{"compound": "C6H9BrN2O6P2", "space_group": "P-1", "method": "r2SCAN+rVV10 shifted to the HSE06 gap", "absorption threshold for vertical transitions at α = 1 μm⁻¹ [eV]": 3.75, "calculated absorption threshold measured from the band-gap energy [eV]": 0.04, "absorption threshold for vertical transitions at α = 10 μm⁻¹ [eV]": 3.79, "direct-transition absorption coefficient α(589 nm) [per μm]": 0.00, "photovoltaic efficiency limit of a 0.5 μm film from direct optical transitions [%]": 0.4}